| Formula | Symmetry | System | Theory | Result |
|---|---|---|---|---|
| Au2NiSc3 | P-3m1, #164 | - | r²SCAN+SOC | D(E) averaged from about 0.4 eV below to about 0.4 eV above EF 0.670 states/eV per atom |
| Ag6As5Ba2 | I4/mmm, #139 | - | BEEF-vdW | D(E) averaged from about 0.4 eV below to about 0.4 eV above EF 0.238 states/eV per atom |
| B2 NiMn | Pm-3m | Bi substituting for Ni, 1 in 16 | r²SCAN+rVV10 | D(E) averaged from about 0.4 eV below to about 0.4 eV above EF 0.517 states/eV per atom; DOS spin polarization near EF -38.42 %; total spin moment per cell 75.47 μB; largest single-site spin moment (m_max) 3.898 μB |
| Al2Co2Cu2HfTi | P-4m2, #115 | neutral vacancy on the aluminum sublattice (14-fold site), supercell of 32 atoms | GGA-PBEsol | D(E) averaged from about 0.4 eV below to about 0.4 eV above EF 0.698 states/eV per atom |